Crystal  Space group  System  Method  Remark  Result
clean (100) surface of silicon with buckled dimers in a p(2×2) arrangement  -  one impact of a neutral 25 eV He atom, perpendicular impact on a slab at 0 K, lateral offsets of 1.79 Å from an uppermost Si and 0.84 Å from Si lying 1.4 Å below the top, depth positive below the highest host atom  r2SCAN molecular dynamics  one trajectory, not a mean  total kinetic energy of the slab atoms after 0.4 fs 0.00 eV; total kinetic energy of the slab atoms after 2.3 fs 0.00 eV; total kinetic energy of the slab atoms after 4.1 fs 0.00 eV; total kinetic energy of the slab atoms after 6.1 fs 0.01 eV; total kinetic energy of the slab atoms after 8.1 fs 0.04 eV; total kinetic energy of the slab atoms after 10.1 fs 0.18 eV
gaseous Mo(NtBu)2⁺  -  doublet, cation of: bis(tert-butylimido)molybdenum  ωB97X-D3(BJ)  -  Mo partial atomic charge (Hirshfeld) 0.92 e; Hirshfeld charge on each tert-butylimido ligand 0.04 e; Hirshfeld atomic spin population of molybdenum 1.11; Hirshfeld spin population on each tert-butylimido ligand -0.06
quartz (silica)  P3221, #154  N-C pair (N_O–C_O), charge +1, C1 symmetry, local vibrational mode: the highest of 2, mainly a stretch of N-C  RPBE at r2SCAN's lattice  its lab check passed, but had no case like this  harmonic frequency 1372 1/cm
interstitial B at the coincidence interface of C54 TiSi2(001) with Ta-terminated WC-type TaN(0001)  -  one solute atom per 1.38 nm², matched at 7:19 surface cells, rotated by 4.2°, TaN strained by -1.2% and -1.8%, with a the shortest axis and c the longest  r2SCAN  not checked against measurements; an idealized interface, with no sites tried inside the TaN; the host has moments that may be an artifact; the conductor would break within itself first  interstitial-solute segregation energy to the TiSi2 fracture surface from bulk TiSi2 (negative for favorable segregation) -1.11 eV
amorphous InGaZnO4 (a-InGaZnO4)  -  O atom (bonded to 2 In and 1 Ga; 1.51 Å from the defect) at an O vacancy holding two H (charge +2; as one H on metal and a hydroxyl; the missing O was bonded to 2 In and 1 Zn; nearest metals In at 2.0 Å, In at 2.3 Å, Zn at 2.7 Å, Ga at 3.4 Å and Ga at 3.6 Å)  HSE06 on r2SCAN geometries  such values missed their lab check; a learned potential made the glass; the structure isn't a minimum in HSE06  oxygen-17 quadrupolar coupling C_Q -3.15 MHz
α-silicon nitride  P31c, #159  B substitutional on Si, Wyckoff 6c, CN = 4 (N), d_avg = 1.73 Å, μi = μi(elemental phase)  HSE06  not checked against measurements  ΔHf (EF = E_VBM + Eg/2) 1.03 eV; energetically most favorable charge state, Fermi level halfway between VBM and CBM -1 e; formation energy E_f of the defect with charge 0 for a Fermi level at the top of the valence band 3.20 eV; formation energy E_f of the defect with charge -1 for a Fermi level at the top of the valence band 4.10 eV
amorphous mixed oxide of indium, gallium and zinc in the atomic proportions 10:1:1  -  O atom (bonded to 3 In and 1 Zn; 2.46 Å from the defect) at an O vacancy (charge 0; the missing O was bonded to 3 In; nearest metals In at 1.4 Å, In at 2.1 Å, In at 2.2 Å, In at 3.2 Å and In at 3.6 Å)  LAK on r2SCAN geometries  such values missed their lab check; a learned potential made the glass  oxygen-17 quadrupolar coupling C_Q 1.55 MHz
Sn in place of one Rh atom 0.7 Å below the stepped Rh(211) surface  -  -  rev-vdW-DF2  -  perpendicular height of tin measured from the outermost atoms of the clean surface -0.32 Å; deviation of the tin atom from the regular lattice position 0.42 Å; shortest d(Sn–Rh) 2.71 Å; Sn Bader charge 0.66 e; maximum host-atom displacement Δr_max 0.05 Å
cobalt trifluoride  R-3c, #167  -  rev-vdW-DF2  not checked against measurements; open d shells are described poorly without a U  Gibbs energy of formation, harmonic approximation, 200 °C, F2 pressure 1 bar, from solid Co -1.505 eV/atom; Gibbs energy of formation, harmonic approximation, 300 °C, F2 pressure 1 bar, from solid Co -1.439 eV/atom; Gibbs energy of formation, harmonic approximation, 400 °C, F2 pressure 1 bar, from solid Co -1.374 eV/atom
gaseous BBr3  -  10 Pa in 100 Pa N2  unimolecular rate theory on ωB97M(2)//PBE0-D3(BJ)  the same calculation in ωB97M-V missed its lab check on main-group rates  lg(k_upper / s⁻¹) at 100 °C, one-step unimolecular decomposition, sum over channels -44.0; lg(k_upper / s⁻¹) at 200 °C, one-step unimolecular decomposition, sum over channels -32.0; lg(k_upper / s⁻¹) at 300 °C, one-step unimolecular decomposition, sum over channels -24.3; lg(k_upper / s⁻¹) at 400 °C, one-step unimolecular decomposition, sum over channels -18.9
hydroxylated monoclinic ZrO2(-111), with 4.5 bridging OH per nm²  -  reaction C4H12NOSi* + H* → C4H13NOSi at a full inhibitor layer of bis(dimethylamino)dimethylsilane (bound by SiMe2(NMe2)2 + H* → SiC4H12N* + C2H7N; 2.3 per nm²), 1.33 nm² cell  HSE06-D3(BJ)//r2SCAN+rVV10  r2SCAN+rVV10 missed its lab check on layers' densities and losses  activation energy (E_act) 0.78 eV; ΔEr (products adsorbed on the surface) 0.78 eV; reaction energy with products at infinite separation 2.71 eV; gaseous product desorption energy 1.92 eV
dissociation step [Co(H2PO4)(H2O)5]⁺ = [Co(HPO4)(H2O)5] + H⁺ (aqueous)  -  ligand, in any protonation state: phosphate  PBE0-D3(BJ)/SMD//B3LYP-D4 with 12 explicit outer waters  the same calculation in ωB97M-V/SMD missed its lab check; the method's mean absolute error on like measurements is 2.2 log units  acid ionization constant (pK_a) at 25 °C 1.9
α-gallium nitride  -  Cu substitutional on Ga, +1 charge state, S = 3/2, near-C3v symmetry  r2SCAN on HSE06 geometries  -  spin population summed over all Cu atoms 0.84 electrons; spin population summed over all Ga atoms -0.01 electrons; spin population summed over all N atoms 2.17 electrons
bare Ru(0001)  -  band of the umbrella of CH3 bonded to three Ru (one mode per cell) at the reacting site before the step Me* + H* → CH4 (earlier: CH4 dissociates at a bond to H), 1.0 nm² cell  r2SCAN+rVV10  not checked against measurements  surface-normal component of the infrared intensity per cell 17 km/mol
unsupported 5-cation-layer HfO2 (-111) slab cleaved from the monoclinic P21/c phase  -  44 Å² surface cell, 1 HCl added to each of the top and bottom faces  r2SCAN+rVV10  the same calculation in HSE06 missed its lab check; sensitive to the arrangement of H; the k-mesh can miss a band edge  ionisation energy from the bulk band edge (mean of both faces) 7.39 eV
first transition state in the aqueous oxidation of the Si-Si bond of Si(SiH3)F2-SiH3 (a cluster model of silicon) by H2SO5  -  3 further explicit waters, etchant at 1 mol/L, its parts already together, multistep oxidation; at this point: Si-O forms and H transfer  ωB97M-V/SMD//B3LYP-D4  -  Si–Si(leaving group) Wiberg bond index 0.91; intrinsic atomic orbital (IAO) charge on the Si center 1.15 e; charge of the departing Si atom in the intrinsic atomic orbital basis 0.32 e; Wiberg bond order of the Si–O bond being formed 0.35